Simulation summary

1. ordered FeSe0.5S0.5 (space group P4mm): r2SCAN+rVV10 mean phonon frequency 201 cm-1, Debye temperature of the mean phonon frequency 386 K, widest phonon gap 17 cm-1, zero point energy 37.4 meV/atom, isochoric specific heat at 298 K 0.409 J/(g K)
2. MoFeGe (space group F-43m): r2SCAN mean phonon frequency (Mo) 208 cm-1, mean phonon frequency (Fe) 278 cm-1, mean phonon frequency (Ge) 207 cm-1
3. VO2 (space group I4/m): r2SCAN+U mean phonon frequency (V) 303 cm-1, mean phonon frequency (O) 460 cm-1
4. Sc3Co2Si3 (space group Cmcm): r2SCAN mean phonon frequency (Sc) 209 cm-1, mean phonon frequency (Co) 197 cm-1, mean phonon frequency (Si) 314 cm-1
5. Cu2CrSe4 (space group I-42m): r2SCAN+rVV10 mean phonon frequency (Cu) 160 cm-1, mean phonon frequency (Cr) 313 cm-1, mean phonon frequency (Se) 157 cm-1
6. zircon-type ThGeO4: r2SCAN mean phonon frequency (Th) 131 cm-1, mean phonon frequency (Ge) 305 cm-1, mean phonon frequency (O) 427 cm-1
7. BaZn2Sn2 (space group P4/nmm): r2SCAN mean phonon frequency (Ba) 82 cm-1, mean phonon frequency (Zn) 115 cm-1, mean phonon frequency (Sn) 103 cm-1
8. RhF4 (space group P21/c): r2SCAN+rVV10 mean phonon frequency (Rh) 264 cm-1, mean phonon frequency (F) 338 cm-1